Simulation summary

Crystal	Space group	Theory	Result
NaSr2GdTe4	I4/mmm	HSE06	net spin moment 0.0 μ_B/atom
AgCaYTe3	R3m	r²SCAN	formation energy from the elements -1.3 eV atom⁻¹
Na2TiO3	C2/c	the RPA on the volume (on PBEsol's orbitals)	RPA atomic volume 13.44 A^3/atom
LiGdO2	Pnma	PBE	theoretical E_g 3.5 eV
LaCuSiSe4	I-4	r2SCAN+rVV10	theoretical E_g 0.6 eV
TiV2I6	P-31m	r2SCAN+U+rVV10	theoretical E_g 2.1 eV
LuCoH3	Cmcm	r²SCAN	cell volume per atom 9 A^3/atom
Lu2SnTe4	P2/c	r2SCAN+rVV10	theoretical E_g 0.6 eV